Computed values

With r2SCAN+rVV10, we obtain for stannite-type Cu2HgSiTe4 a mean on site force constant (Cu) of 71 N/m, a mean on site force constant (Hg) of 63 N/m, a mean on site force constant (Si) of 169 N/m and a mean on site force constant (Te) of 130 N/m.
Calculations on FeCr2SeS3 [Cm] (absolute temperature 300 K) with r²SCAN yield a lattice thermal conductivity of 3.1 W/(m K), an isotopically pure lattice thermal conductivity of 3.1 W/(m K), a lattice thermal conductivity in 100 nm grains of 2.3 W/(m K), a lattice thermal diffusivity of 1.5 mm²/s, an isochoric heat capacity of 2.13 MJ/(m³ K) and a heat capacity weighted anharmonic linewidth percent of frequency of 2.1.
Calculations on C5H9N2O8Y [C2221] with r2SCAN+rVV10 and r2SCAN yield a strongest Raman line of 79 cm-1, a strongest Raman line percent of area of 8, a strongest Raman line efficiency of 47 ×10⁻⁹ per cm per sr, a total Raman efficiency of 590 ×10⁻⁹ per cm per sr and a mean electronic permittivity of 2.48.
With r²SCAN, we obtain for Ga2S3 (gallium(III) sulfide) [Imm2] (absolute temperature 300 K) a median speed (heat carriers along the worst direction) of 1.7 km/s and a median lifetime (heat carriers along the worst direction) of 41 ps.
With r²SCAN, we obtain for Li2PdP2O7 [Imma] a strongest infrared line of 993 cm-1, a strongest infrared line's intensity of 1518 km/mol, a total infrared intensity of 7014 km/mol and a highest polar longitudinal frequency of 1236 cm-1.
With r²SCAN, we obtain for Nb3Sb(PO4)6 [R3] (remark: signs depend on the cell's orientation) an electrons' part of the Pockels coefficient (r33) of -1.37 pm/V, an electrons' part of the Pockels coefficient (r22) of 1.51 pm/V, an electrons' part of the Pockels coefficient (r41) of 0.00 pm/V, an electrons' part of the Pockels coefficient (r11) of -0.24 pm/V, an electrons' part of the Pockels coefficient (r13) of 0.66 pm/V and an electrons' part of the Pockels coefficient (r51) of 0.69 pm/V.
With r²SCAN, we obtain for MoSI [F-43m] (at 600 K) a median free path (heat carriers) of 21 nm, a median speed (heat carriers) of 2.3 km/s and a median lifetime (heat carriers) of 9.2 ps.
With HSE06 + spin-orbit coupling, we obtain for holes in AsS2 [P21] a Seebeck coefficient at 600 K (doping 1e+18 per cm³) of 617 μV/K, a Seebeck coefficient at 600 K (doping 1e+19 per cm³) of 419 μV/K, a Seebeck coefficient at 600 K (doping 1e+20 per cm³) of 229 μV/K and a Seebeck coefficient at 600 K (doping 1e+21 per cm³) of 80 μV/K.